First-principles data

crystal, space group, system, theory, result
monoclinic GaCd2AgSe4 (010), Cm, 6.3 Å thick film, r²SCAN+D4, CBM depth below vacuum 3.99 eV
trigonal Bi5SbTe9, P3m1, "neutral Sb interstitial, 45-atom host supercell, chemical potentials taken from the elemental phases", r²SCAN+D3(BJ), E_f 2.55 eV